intermediate of the gas-phase ligand exchange Mo((CH3)3CN)2Cl2 + AlH3 → MoH((CH3)3CN)2Cl + AlH2Cl, S = 0, new bonds formed and old bonds not yet broken by ωB97X-D3(BJ) => Al-Cl internuclear distance for the bond formed in going from reactants to products 2.21 Å, Mayer bond order of the Al–Cl bond formed in the reaction 0.76
transition state for the gas-phase ligand-exchange reaction GeH3Cl + AlH3 → GeH4 + AlH2Cl, reaction path with 2S+1 = 1 by ωB97X-D3(BJ) => Al-Cl distance (forming bond) 2.27 Å, MBO(Al···Cl) for the bond being formed 0.67
the transition state of the gas-phase ligand exchange VCl4 + Al(C2H5)3 → V(C2H5)Cl3 + Al(C2H5)2Cl, doublet path by ωB97X-D3(BJ) => Al-Cl distance (forming bond) 2.53 Å, MBO(Al···Cl) for the bond being formed 0.28
gas-phase ligand exchange between Al(CH3)2Cl and SiH2I2 to form Al(CH3)2I and SiH2ClI by ωB97X-D3(BJ) => length of the reacting Al–Cl bond in the first reactant 2.11 Å, MBO of the reacting Al–Cl bond in reactant 1 1.14, q_Hirshfeld(Al) in the first reactant 0.58 e, separation between the Si and I atoms of the second reactant's reacting bond 2.41 Å, Mayer bond index for the Si-I bond that reacts in the second reactant 1.18, Hirshfeld charge at the Si center of the second reactant 0.24 e
reaction of Al(CH3)2Cl with CH3CH2OH to form Al(CH3CH2O)(CH3)2 and HCl in the gas phase by ωB97X-D3(BJ) => length of the reacting Al–Cl bond in the first reactant 2.11 Å, MBO of the reacting Al–Cl bond in reactant 1 1.14, q_Hirshfeld(Al) in the first reactant 0.58 e, separation between the H and O atoms of the second reactant's reacting bond 0.96 Å, Mayer bond index for the H-O bond that reacts in the second reactant 0.98
reaction of Al(CH3O)2Cl with CH3OH to form Al(CH3O)3 and HCl in the gas phase by ωB97X-D3(BJ) => length of the reacting Al–Cl bond in the first reactant 2.09 Å, MBO of the reacting Al–Cl bond in reactant 1 1.17, q_Hirshfeld(Al) in the first reactant 0.67 e, separation between the H and O atoms of the second reactant's reacting bond 0.96 Å, Mayer bond index for the H-O bond that reacts in the second reactant 0.98